Relaxed structures from a DFT study of the etch step (*C)2CH2 + H(g) → (*C)CH3 + *C• (H• breaking the C-C back bond; once the site has reacted with 1 H2) on diamond(111), with one H on each top C atom

They can include metastable forms and reference structures, such as a clean host or a free molecule. Learned potentials proposed many of the starting structures, and made any amorphous part.

A slab (C96H32), relaxed in r2SCAN+rVV10 with the first 48 atoms held:
128
Lattice="10.0616 0 0 -5.0308 8.7136 0 0 0 20" pbc="T T F"
H 1.258 0.726 6
H 3.773 0.726 6
H 6.288 0.726 6
H 8.804 0.726 6
H 0 2.905 6
H 2.515 2.905 6
H 5.031 2.905 6
H 7.546 2.905 6
H -1.258 5.083 6
H 1.258 5.083 6
H 3.773 5.083 6
H 6.288 5.083 6
H -2.515 7.261 6
H 0 7.261 6
H 2.515 7.261 6
H 5.031 7.261 6
C 1.258 0.726 7.101
C 3.773 0.726 7.101
C 6.288 0.726 7.101
C 8.804 0.726 7.101
C 0 2.905 7.101
C 2.515 2.905 7.101
C 5.031 2.905 7.101
C 7.546 2.905 7.101
C -1.258 5.083 7.101
C 1.258 5.083 7.101
C 3.773 5.083 7.101
C 6.288 5.083 7.101
C -2.515 7.261 7.101
C 0 7.261 7.101
C 2.515 7.261 7.101
C 5.031 7.261 7.101
C 0 0 7.614
C 2.515 0 7.614
C 5.031 0 7.614
C 7.546 0 7.614
C -1.258 2.178 7.614
C 1.258 2.178 7.614
C 3.773 2.178 7.614
C 6.288 2.178 7.614
C -2.515 4.357 7.614
C 0 4.357 7.614
C 2.515 4.357 7.614
C 5.031 4.357 7.614
C -3.773 6.535 7.614
C -1.258 6.535 7.614
C 1.258 6.535 7.614
C 3.773 6.535 7.614
C 0 0 9.155
C 2.515 0 9.155
C 5.031 0 9.155
C 7.546 0 9.155
C -1.258 2.178 9.155
C 1.258 2.178 9.155
C 3.773 2.179 9.155
C 6.288 2.178 9.155
C -2.516 4.357 9.155
C 0 4.357 9.155
C 2.515 4.357 9.155
C 5.031 4.357 9.155
C -3.773 6.535 9.155
C -1.258 6.535 9.155
C 1.258 6.535 9.155
C 3.773 6.535 9.155
C 0 1.452 9.667
C 2.515 1.453 9.667
C 5.031 1.452 9.667
C 7.546 1.452 9.667
C -1.258 3.631 9.667
C 1.258 3.631 9.667
C 3.773 3.631 9.667
C 6.288 3.631 9.667
C -2.515 5.809 9.667
C 0 5.809 9.667
C 2.515 5.809 9.667
C 5.031 5.809 9.667
C -3.773 7.988 9.667
C -1.258 7.988 9.667
C 1.258 7.987 9.667
C 3.773 7.987 9.668
C 0 1.452 11.215
C 2.515 1.452 11.215
C 5.031 1.452 11.215
C 7.546 1.452 11.215
C -1.258 3.631 11.215
C 1.257 3.631 11.215
C 3.773 3.631 11.215
C 6.288 3.631 11.215
C -2.516 5.809 11.215
C 0 5.809 11.215
C 2.515 5.809 11.215
C 5.031 5.809 11.215
C -3.773 7.988 11.215
C -1.258 7.988 11.215
C 1.258 7.987 11.215
C 3.773 7.988 11.215
C 1.257 0.726 11.702
C 3.773 0.726 11.702
C 6.289 0.726 11.702
C 8.804 0.726 11.702
C 0 2.904 11.702
C 2.515 2.905 11.702
C 5.031 2.905 11.702
C 7.546 2.905 11.702
C -1.258 5.083 11.702
C 1.258 5.083 11.702
C 3.773 5.083 11.702
C 6.289 5.083 11.702
C -2.516 7.261 11.702
C 0 7.262 11.702
C 2.515 7.261 11.702
C 5.031 7.262 11.702
H 1.257 0.727 12.806
H 3.773 0.726 12.806
H 6.289 0.725 12.806
H 8.802 0.725 12.806
H -0.001 2.905 12.806
H 2.516 2.905 12.806
H 5.031 2.905 12.806
H 7.547 2.906 12.806
H -1.258 5.084 12.806
H 1.257 5.082 12.806
H 3.773 5.082 12.806
H 6.288 5.082 12.806
H -2.515 7.261 12.806
H 0 7.261 12.806
H 2.515 7.261 12.806
H 5.031 7.262 12.806

A slab (C96H34), relaxed in r2SCAN+rVV10 with the first 48 atoms held:
130
Lattice="10.0616 0 0 -5.0308 8.7136 0 0 0 20" pbc="T T F"
H 1.258 0.726 6
H 3.773 0.726 6
H 6.288 0.726 6
H 8.804 0.726 6
H 0 2.905 6
H 2.515 2.905 6
H 5.031 2.905 6
H 7.546 2.905 6
H -1.258 5.083 6
H 1.258 5.083 6
H 3.773 5.083 6
H 6.288 5.083 6
H -2.515 7.261 6
H 0 7.261 6
H 2.515 7.261 6
H 5.031 7.261 6
C 1.258 0.726 7.101
C 3.773 0.726 7.101
C 6.288 0.726 7.101
C 8.804 0.726 7.101
C 0 2.905 7.101
C 2.515 2.905 7.101
C 5.031 2.905 7.101
C 7.546 2.905 7.101
C -1.258 5.083 7.101
C 1.258 5.083 7.101
C 3.773 5.083 7.101
C 6.288 5.083 7.101
C -2.515 7.261 7.101
C 0 7.261 7.101
C 2.515 7.261 7.101
C 5.031 7.261 7.101
C 0 0 7.614
C 2.515 0 7.614
C 5.031 0 7.614
C 7.546 0 7.614
C -1.258 2.178 7.614
C 1.258 2.178 7.614
C 3.773 2.178 7.614
C 6.288 2.178 7.614
C -2.515 4.357 7.614
C 0 4.357 7.614
C 2.515 4.357 7.614
C 5.031 4.357 7.614
C -3.773 6.535 7.614
C -1.258 6.535 7.614
C 1.258 6.535 7.614
C 3.773 6.535 7.614
C 1.258 2.148 9.11
C -2.514 8.71 9.142
C 5.029 8.71 9.142
C 5.031 0.008 9.152
C 7.546 0.008 9.152
C -1.257 2.183 9.151
C 3.773 2.183 9.151
C 6.288 2.187 9.153
C -2.513 4.363 9.157
C 0.008 4.35 9.165
C 2.507 4.35 9.165
C 5.028 4.363 9.158
C -3.773 6.537 9.157
C -1.247 6.533 9.178
C 1.258 6.54 9.187
C 3.762 6.533 9.178
C -0.002 1.443 9.648
C 2.517 1.443 9.648
C 1.258 3.562 9.602
C 5.03 1.464 9.663
C 7.547 1.464 9.663
C -1.254 3.64 9.671
C 3.769 3.64 9.671
C 6.288 3.641 9.669
C -2.51 5.813 9.676
C 0.031 5.808 9.733
C 2.485 5.808 9.733
C 5.025 5.813 9.676
C -3.773 7.989 9.659
C -1.26 7.997 9.656
C 1.258 8.003 9.676
C 3.776 7.996 9.656
C 1.257 3.451 11.076
C -0.006 1.444 11.195
C 2.521 1.445 11.195
C 5.026 1.479 11.208
C 7.552 1.479 11.207
C -1.243 3.648 11.218
C 3.758 3.648 11.218
C 6.288 3.649 11.218
C -2.513 5.823 11.225
C 5.028 5.823 11.225
C -3.773 7.995 11.205
C -1.279 8.034 11.185
C 1.258 8.043 11.223
C 3.794 8.034 11.185
H 1.256 4.454 11.26
C -0.008 5.902 11.367
C 2.524 5.901 11.367
C 1.257 0.728 11.686
C 3.763 0.748 11.682
C 8.814 0.748 11.681
C 6.289 0.772 11.697
C 0.007 2.877 11.661
C 2.509 2.878 11.662
C 5.023 2.926 11.701
C 7.554 2.926 11.701
C 6.289 5.101 11.709
C -2.517 7.283 11.693
C 5.033 7.284 11.692
C -0.056 7.374 11.713
C 2.571 7.374 11.712
C -1.258 5.105 11.752
C 3.774 5.104 11.752
C 1.258 5.596 12.256
H 1.257 0.733 12.791
H 3.755 0.737 12.786
H 8.821 0.736 12.786
H 6.289 0.775 12.802
H 0.065 2.898 12.764
H 2.451 2.898 12.765
H 5.024 2.916 12.805
H 7.554 2.916 12.806
H 1.258 4.67 12.825
H 6.289 5.097 12.813
H -2.507 7.299 12.797
H 5.023 7.3 12.797
H -0.117 7.48 12.806
H 2.633 7.479 12.805
H -1.331 5.061 12.853
H 3.846 5.061 12.853
H 1.258 6.332 13.059

A slab (C96H34), relaxed in r2SCAN+rVV10 with the first 48 atoms held:
130
Lattice="10.0616 0 0 -5.0308 8.7136 0 0 0 22.5" pbc="T T F"
H 1.258 0.726 6
H 3.773 0.726 6
H 6.288 0.726 6
H 8.804 0.726 6
H 0 2.905 6
H 2.515 2.905 6
H 5.031 2.905 6
H 7.546 2.905 6
H -1.258 5.083 6
H 1.258 5.083 6
H 3.773 5.083 6
H 6.288 5.083 6
H -2.515 7.261 6
H 0 7.261 6
H 2.515 7.261 6
H 5.031 7.261 6
C 1.258 0.726 7.101
C 3.773 0.726 7.101
C 6.288 0.726 7.101
C 8.804 0.726 7.101
C 0 2.905 7.101
C 2.515 2.905 7.101
C 5.031 2.905 7.101
C 7.546 2.905 7.101
C -1.258 5.083 7.101
C 1.258 5.083 7.101
C 3.773 5.083 7.101
C 6.288 5.083 7.101
C -2.515 7.261 7.101
C 0 7.261 7.101
C 2.515 7.261 7.101
C 5.031 7.261 7.101
C 0 0 7.615
C 2.515 0 7.615
C 5.031 0 7.615
C 7.546 0 7.615
C -1.258 2.178 7.615
C 1.258 2.178 7.615
C 3.773 2.178 7.615
C 6.288 2.178 7.615
C -2.515 4.357 7.615
C 0 4.357 7.615
C 2.515 4.357 7.615
C 5.031 4.357 7.615
C -3.773 6.535 7.615
C -1.258 6.535 7.615
C 1.258 6.535 7.615
C 3.773 6.535 7.615
C 1.258 2.149 9.11
C -2.514 8.711 9.142
C 5.029 8.71 9.142
C 5.031 0.008 9.152
C 7.546 0.008 9.152
C -1.257 2.183 9.151
C 3.773 2.183 9.151
C 6.288 2.187 9.153
C -2.513 4.363 9.157
C 0.008 4.35 9.165
C 2.507 4.35 9.165
C 5.028 4.363 9.158
C -3.773 6.537 9.157
C -1.247 6.533 9.177
C 1.258 6.54 9.187
C 3.762 6.533 9.177
C -0.002 1.443 9.648
C 2.517 1.444 9.648
C 1.257 3.562 9.601
C 5.03 1.464 9.663
C 7.546 1.464 9.663
C -1.254 3.64 9.67
C 3.769 3.64 9.67
C 6.288 3.641 9.669
C -2.51 5.813 9.676
C 0.031 5.808 9.732
C 2.485 5.808 9.733
C 5.026 5.813 9.676
C -3.773 7.989 9.659
C -1.26 7.997 9.656
C 1.258 8.003 9.675
C 3.775 7.996 9.656
C 1.257 3.452 11.076
C -0.006 1.444 11.195
C 2.521 1.445 11.195
C 5.026 1.479 11.207
C 7.552 1.479 11.207
C -1.243 3.648 11.218
C 3.758 3.648 11.217
C 6.288 3.649 11.218
C -2.513 5.823 11.225
C 5.028 5.823 11.225
C -3.773 7.995 11.205
C -1.279 8.034 11.185
C 1.258 8.044 11.223
C 3.794 8.034 11.185
H 1.254 4.454 11.259
C -0.008 5.902 11.367
C 2.524 5.901 11.367
C 1.257 0.728 11.686
C 3.763 0.749 11.681
C 8.814 0.748 11.681
C 6.289 0.772 11.697
C 0.006 2.877 11.661
C 2.508 2.878 11.661
C 5.023 2.926 11.701
C 7.554 2.926 11.701
C 6.289 5.101 11.709
C -2.517 7.283 11.692
C 5.033 7.284 11.692
C -0.056 7.374 11.713
C 2.571 7.374 11.712
C -1.258 5.105 11.752
C 3.774 5.104 11.752
C 1.258 5.596 12.256
H 1.257 0.734 12.79
H 3.755 0.737 12.786
H 8.821 0.737 12.786
H 6.289 0.775 12.802
H 0.064 2.898 12.764
H 2.451 2.899 12.764
H 5.024 2.916 12.805
H 7.554 2.916 12.805
H 1.259 4.669 12.824
H 6.288 5.097 12.813
H -2.507 7.299 12.797
H 5.023 7.3 12.797
H -0.116 7.48 12.806
H 2.632 7.479 12.805
H -1.331 5.061 12.853
H 3.847 5.06 12.853
H 1.258 6.331 13.06

A slab (C96H35, net moment 1 μB), relaxed in r2SCAN+rVV10 with the first 48 atoms held:
131
Lattice="10.0616 0 0 -5.0308 8.7136 0 0 0 22.5" pbc="T T F"
H 1.258 0.726 6
H 3.773 0.726 6
H 6.288 0.726 6
H 8.804 0.726 6
H 0 2.905 6
H 2.515 2.905 6
H 5.031 2.905 6
H 7.546 2.905 6
H -1.258 5.083 6
H 1.258 5.083 6
H 3.773 5.083 6
H 6.288 5.083 6
H -2.515 7.261 6
H 0 7.261 6
H 2.515 7.261 6
H 5.031 7.261 6
C 1.258 0.726 7.101
C 3.773 0.726 7.101
C 6.288 0.726 7.101
C 8.804 0.726 7.101
C 0 2.905 7.101
C 2.515 2.905 7.101
C 5.031 2.905 7.101
C 7.546 2.905 7.101
C -1.258 5.083 7.101
C 1.258 5.083 7.101
C 3.773 5.083 7.101
C 6.288 5.083 7.101
C -2.515 7.261 7.101
C 0 7.261 7.101
C 2.515 7.261 7.101
C 5.031 7.261 7.101
C 0 0 7.615
C 2.515 0 7.615
C 5.031 0 7.615
C 7.546 0 7.615
C -1.258 2.178 7.615
C 1.258 2.178 7.615
C 3.773 2.178 7.615
C 6.288 2.178 7.615
C -2.515 4.357 7.615
C 0 4.357 7.615
C 2.515 4.357 7.615
C 5.031 4.357 7.615
C -3.773 6.535 7.615
C -1.258 6.535 7.615
C 1.258 6.535 7.615
C 3.773 6.535 7.615
C 1.258 2.148 9.11
C -2.514 8.711 9.142
C 5.029 8.711 9.142
C 5.031 0.008 9.152
C 7.546 0.008 9.153
C -1.257 2.183 9.152
C 3.773 2.183 9.152
C 6.288 2.187 9.153
C -2.513 4.363 9.158
C 0.009 4.35 9.165
C 2.507 4.35 9.165
C 5.028 4.363 9.158
C -3.774 6.537 9.157
C -1.247 6.533 9.177
C 1.258 6.54 9.187
C 3.762 6.533 9.178
C -0.002 1.443 9.649
C 2.518 1.443 9.649
C 1.258 3.562 9.602
C 5.03 1.464 9.663
C 7.547 1.464 9.663
C -1.254 3.64 9.669
C 3.769 3.64 9.671
C 6.288 3.64 9.669
C -2.511 5.813 9.673
C 0.03 5.808 9.73
C 2.485 5.808 9.733
C 5.025 5.813 9.676
C -3.773 7.989 9.659
C -1.26 7.997 9.656
C 1.258 8.003 9.676
C 3.776 7.996 9.657
C 1.258 3.452 11.076
C -0.006 1.445 11.196
C 2.521 1.444 11.195
C 5.026 1.479 11.208
C 7.552 1.479 11.208
C -1.243 3.648 11.22
C 3.758 3.648 11.218
C 6.289 3.649 11.218
C -2.513 5.824 11.223
C 5.028 5.823 11.225
C -3.773 7.995 11.205
C -1.279 8.034 11.185
C 1.258 8.043 11.224
C 3.794 8.034 11.186
H 1.261 4.454 11.259
C -0.008 5.902 11.368
C 2.523 5.901 11.368
C 1.258 0.728 11.687
C 3.763 0.748 11.682
C 8.814 0.748 11.683
C 6.289 0.772 11.698
C 0.007 2.878 11.663
C 2.509 2.877 11.662
C 5.023 2.926 11.702
C 7.554 2.926 11.702
C -1.259 5.106 11.739
C 6.289 5.101 11.708
C -2.517 7.283 11.691
C 5.033 7.283 11.693
C -0.056 7.374 11.713
C 2.571 7.374 11.714
C 3.774 5.104 11.753
C 1.256 5.596 12.258
H 1.258 0.733 12.791
H 3.755 0.733 12.786
H 8.822 0.738 12.787
H 6.288 0.775 12.802
H 0.064 2.899 12.766
H 2.451 2.898 12.765
H 5.024 2.916 12.806
H 7.553 2.917 12.806
H 1.253 4.67 12.827
H 6.293 5.098 12.813
H -2.505 7.295 12.796
H 5.028 7.297 12.798
H -0.119 7.477 12.806
H 2.631 7.479 12.807
H -1.336 5.08 12.861
H 3.847 5.06 12.854
H 1.255 6.331 13.061
H -1.565 5.589 14.344

A slab (C96H35, net moment 1 μB), relaxed in r2SCAN+rVV10 with the first 48 atoms held:
131
Lattice="10.0616 0 0 -5.0308 8.7136 0 0 0 22.5" pbc="T T F"
H 1.258 0.726 6
H 3.773 0.726 6
H 6.288 0.726 6
H 8.804 0.726 6
H 0 2.905 6
H 2.515 2.905 6
H 5.031 2.905 6
H 7.546 2.905 6
H -1.258 5.083 6
H 1.258 5.083 6
H 3.773 5.083 6
H 6.288 5.083 6
H -2.515 7.261 6
H 0 7.261 6
H 2.515 7.261 6
H 5.031 7.261 6
C 1.258 0.726 7.101
C 3.773 0.726 7.101
C 6.288 0.726 7.101
C 8.804 0.726 7.101
C 0 2.905 7.101
C 2.515 2.905 7.101
C 5.031 2.905 7.101
C 7.546 2.905 7.101
C -1.258 5.083 7.101
C 1.258 5.083 7.101
C 3.773 5.083 7.101
C 6.288 5.083 7.101
C -2.515 7.261 7.101
C 0 7.261 7.101
C 2.515 7.261 7.101
C 5.031 7.261 7.101
C 0 0 7.615
C 2.515 0 7.615
C 5.031 0 7.615
C 7.546 0 7.615
C -1.258 2.178 7.615
C 1.258 2.178 7.615
C 3.773 2.178 7.615
C 6.288 2.178 7.615
C -2.515 4.357 7.615
C 0 4.357 7.615
C 2.515 4.357 7.615
C 5.031 4.357 7.615
C -3.773 6.535 7.615
C -1.258 6.535 7.615
C 1.258 6.535 7.615
C 3.773 6.535 7.615
C 10.058 0.002 9.145
C 1.257 2.167 9.135
C 3.771 2.178 9.15
C -3.773 6.538 9.149
C 3.78 6.542 9.138
C -2.518 8.711 9.146
C 5.027 0 9.154
C 7.541 0.003 9.153
C -1.26 2.183 9.153
C 6.286 2.181 9.152
C -2.516 4.361 9.156
C 0.008 4.355 9.186
C 2.515 4.352 9.154
C 5.029 4.358 9.151
C -1.246 6.528 9.195
C 1.258 6.532 9.185
C 2.513 1.447 9.655
C -0.005 1.45 9.653
C 5.028 1.455 9.664
C 7.542 1.457 9.662
C -1.26 3.639 9.677
C 1.263 3.6 9.652
C 3.771 3.631 9.663
C 6.286 3.634 9.665
C -2.521 5.812 9.67
C 2.521 5.812 9.666
C 5.029 5.812 9.659
C -3.779 7.99 9.659
C -1.263 7.99 9.666
C 1.25 7.99 9.675
C 3.771 7.994 9.655
C 0.036 5.791 9.753
C 2.648 5.902 11.146
C 2.512 1.446 11.199
C -0.013 1.45 11.192
C 5.021 1.462 11.209
C 7.539 1.462 11.206
C 1.271 3.53 11.162
C -1.269 3.645 11.223
C 3.762 3.631 11.206
C 6.278 3.638 11.211
C -2.559 5.823 11.204
C 5.026 5.815 11.204
C -3.79 7.996 11.205
C -1.29 8.022 11.198
C 1.239 8.004 11.217
C 3.772 8.011 11.195
H 1.358 4.548 11.46
C -0.086 5.877 11.586
C 1.245 0.731 11.687
C 3.751 0.741 11.685
C 6.284 0.742 11.696
C 8.798 0.736 11.686
C -0.007 2.89 11.68
C 2.515 2.875 11.683
C 5.021 2.913 11.697
C 7.536 2.909 11.698
C 3.76 5.089 11.694
C 6.261 5.094 11.692
C -2.541 7.278 11.691
C 2.515 7.283 11.685
C 5.017 7.271 11.691
C -1.371 5.097 11.769
C -0.065 7.37 11.762
H 1.244 0.736 12.791
H 3.743 0.737 12.79
H 6.29 0.746 12.799
H 8.806 0.733 12.79
H 0.001 2.833 12.779
H 2.502 2.882 12.787
H 5.02 2.911 12.801
H 7.533 2.898 12.802
H -1.574 5.001 12.846
H 3.761 5.101 12.798
H 6.262 5.101 12.796
H -2.534 7.277 12.796
H 2.559 7.298 12.784
H 5.015 7.272 12.795
H -0.082 7.612 12.833
C 0.648 5.446 12.963
H 1.671 5.752 13.109
H 0.582 4.398 13.209
H 0.05 5.96 13.719

A slab (C96H35, net moment 1 μB), relaxed in r2SCAN+rVV10 with the first 48 atoms held:
131
Lattice="10.0616 0 0 -5.0308 8.7136 0 0 0 22.5" pbc="T T F"
H 1.258 0.726 6
H 3.773 0.726 6
H 6.288 0.726 6
H 8.804 0.726 6
H 0 2.904 6
H 2.515 2.904 6
H 5.031 2.904 6
H 7.546 2.904 6
H -1.258 5.083 6
H 1.258 5.083 6
H 3.773 5.083 6
H 6.288 5.083 6
H -2.515 7.261 6
H 0 7.261 6
H 2.515 7.261 6
H 5.031 7.261 6
C 1.258 0.726 7.101
C 3.773 0.726 7.101
C 6.288 0.726 7.101
C 8.804 0.726 7.101
C 0 2.904 7.101
C 2.515 2.904 7.101
C 5.031 2.904 7.101
C 7.546 2.904 7.101
C -1.258 5.083 7.101
C 1.258 5.083 7.101
C 3.773 5.083 7.101
C 6.288 5.083 7.101
C -2.515 7.261 7.101
C 0 7.261 7.101
C 2.515 7.261 7.101
C 5.031 7.261 7.101
C 0 0 7.614
C 2.515 0 7.614
C 5.031 0 7.614
C 7.546 0 7.614
C -1.258 2.178 7.614
C 1.258 2.178 7.614
C 3.773 2.178 7.614
C 6.288 2.178 7.614
C -2.515 4.357 7.614
C 0 4.357 7.614
C 2.515 4.357 7.614
C 5.031 4.357 7.614
C -3.773 6.535 7.614
C -1.258 6.535 7.614
C 1.258 6.535 7.614
C 3.773 6.535 7.614
C 2.519 0.002 9.144
C -1.256 2.178 9.15
C 1.259 2.167 9.134
C -3.773 6.538 9.148
C -1.265 6.542 9.137
C -5.028 8.711 9.146
C 5.036 0.003 9.152
C 7.55 0 9.153
C 3.776 2.183 9.153
C 6.291 2.181 9.152
C -2.514 4.358 9.151
C 0 4.352 9.153
C 2.507 4.355 9.186
C 5.031 4.361 9.155
C 1.258 6.532 9.185
C 3.761 6.528 9.195
C 0.002 1.447 9.654
C 2.52 1.45 9.653
C 5.035 1.457 9.662
C 7.549 1.455 9.663
C -1.256 3.631 9.662
C 1.253 3.6 9.651
C 3.775 3.639 9.677
C 6.291 3.634 9.665
C -2.514 5.812 9.659
C -0.005 5.812 9.666
C 5.036 5.812 9.669
C -3.767 7.99 9.659
C -1.256 7.994 9.655
C 1.266 7.99 9.674
C 3.779 7.99 9.666
C 2.479 5.791 9.753
C -0.134 5.903 11.145
C 0.003 1.446 11.198
C 2.528 1.45 11.192
C 5.038 1.462 11.205
C 7.556 1.462 11.209
C 1.244 3.53 11.162
C -1.247 3.63 11.206
C 3.785 3.645 11.223
C 6.299 3.637 11.211
C -2.511 5.815 11.204
C 5.074 5.823 11.204
C -3.757 7.996 11.205
C -1.257 8.011 11.195
C 1.277 8.004 11.217
C 3.806 8.022 11.198
H 1.157 4.547 11.46
C 2.601 5.877 11.585
C 1.27 0.731 11.687
C 3.779 0.736 11.686
C 6.293 0.742 11.695
C 8.826 0.741 11.685
C 0 2.875 11.682
C 2.522 2.89 11.68
C 5.04 2.909 11.698
C 7.556 2.913 11.696
C -1.244 5.089 11.694
C 6.316 5.094 11.691
C -2.502 7.271 11.69
C 0.001 7.283 11.685
C 5.056 7.278 11.69
C 3.886 5.097 11.769
C 2.58 7.37 11.761
H 1.271 0.736 12.791
H 3.771 0.733 12.79
H 6.287 0.746 12.799
H 8.834 0.737 12.789
H 2.514 2.834 12.778
H 0.014 2.881 12.787
H 5.044 2.898 12.802
H 7.557 2.911 12.801
H 4.089 5.001 12.846
H -1.245 5.102 12.797
H 6.315 5.101 12.795
H -2.5 7.273 12.795
H -0.044 7.299 12.784
H 5.05 7.277 12.795
H 2.598 7.611 12.833
C 1.867 5.447 12.962
H 0.846 5.757 13.111
H 1.931 4.399 13.208
H 2.468 5.959 13.717

A slab (C96H35, net moment 1 μB), relaxed in r2SCAN+rVV10 with the first 48 atoms held:
131
Lattice="10.0616 0 0 -5.0308 8.7136 0 0 0 22.5" pbc="T T F"
H 1.258 0.726 6
H 3.773 0.726 6
H 6.288 0.726 6
H 8.804 0.726 6
H 0 2.905 6
H 2.515 2.905 6
H 5.031 2.905 6
H 7.546 2.905 6
H -1.258 5.083 6
H 1.258 5.083 6
H 3.773 5.083 6
H 6.288 5.083 6
H -2.515 7.261 6
H 0 7.261 6
H 2.515 7.261 6
H 5.031 7.261 6
C 1.258 0.726 7.101
C 3.773 0.726 7.101
C 6.288 0.726 7.101
C 8.804 0.726 7.101
C 0 2.905 7.101
C 2.515 2.905 7.101
C 5.031 2.905 7.101
C 7.546 2.905 7.101
C -1.258 5.083 7.101
C 1.258 5.083 7.101
C 3.773 5.083 7.101
C 6.288 5.083 7.101
C -2.515 7.261 7.101
C 0 7.261 7.101
C 2.515 7.261 7.101
C 5.031 7.261 7.101
C 0 0 7.615
C 2.515 0 7.615
C 5.031 0 7.615
C 7.546 0 7.615
C -1.258 2.178 7.615
C 1.258 2.178 7.615
C 3.773 2.178 7.615
C 6.288 2.178 7.615
C -2.515 4.357 7.615
C 0 4.357 7.615
C 2.515 4.357 7.615
C 5.031 4.357 7.615
C -3.773 6.535 7.615
C -1.258 6.535 7.615
C 1.258 6.535 7.615
C 3.773 6.535 7.615
C 10.058 0.002 9.144
C 1.257 2.167 9.135
C 3.771 2.178 9.15
C -3.774 6.538 9.149
C 3.78 6.542 9.138
C -2.518 8.711 9.146
C 5.027 0 9.154
C 7.541 0.003 9.153
C -1.26 2.183 9.153
C 6.286 2.181 9.152
C -2.516 4.361 9.156
C 0.008 4.355 9.186
C 2.515 4.352 9.154
C 5.029 4.358 9.151
C -1.246 6.528 9.195
C 1.258 6.532 9.185
C -0.005 1.45 9.653
C 2.513 1.447 9.655
C 5.028 1.455 9.664
C 7.542 1.457 9.662
C -1.26 3.639 9.677
C 1.262 3.6 9.652
C 3.771 3.631 9.663
C 6.286 3.634 9.665
C -2.521 5.812 9.669
C 2.521 5.812 9.665
C 5.029 5.812 9.659
C -3.78 7.99 9.659
C -1.263 7.99 9.666
C 1.25 7.99 9.675
C 3.771 7.994 9.656
C 0.036 5.791 9.753
C 2.649 5.903 11.146
C -0.013 1.45 11.192
C 2.512 1.446 11.199
C 5.021 1.462 11.209
C 7.539 1.462 11.205
C 1.27 3.529 11.162
C -1.269 3.645 11.223
C 3.762 3.631 11.206
C 6.278 3.638 11.211
C -2.559 5.823 11.204
C 5.026 5.816 11.204
C -3.79 7.996 11.205
C -1.29 8.022 11.198
C 1.239 8.004 11.217
C 3.772 8.011 11.195
H 1.355 4.546 11.461
C -0.086 5.877 11.585
C 1.245 0.731 11.687
C 3.751 0.741 11.686
C 6.284 0.742 11.696
C 8.798 0.736 11.686
C -0.007 2.889 11.68
C 2.515 2.875 11.683
C 5.021 2.913 11.697
C 7.537 2.909 11.698
C 3.76 5.09 11.694
C 6.262 5.095 11.692
C -2.541 7.278 11.691
C 2.515 7.283 11.686
C 5.017 7.271 11.691
C -1.37 5.097 11.769
C -0.065 7.37 11.761
H 1.244 0.736 12.791
H 3.743 0.737 12.79
H 6.29 0.746 12.8
H 8.806 0.733 12.79
H 0.002 2.832 12.778
H 2.501 2.882 12.787
H 5.02 2.912 12.801
H 7.533 2.898 12.802
H -1.574 5.002 12.846
H 3.761 5.101 12.798
H 6.262 5.101 12.796
H -2.534 7.277 12.795
H 2.558 7.298 12.785
H 5.014 7.272 12.795
H -0.082 7.611 12.833
C 0.649 5.446 12.961
H 1.673 5.749 13.107
H 0.58 4.398 13.209
H 0.052 5.962 13.717
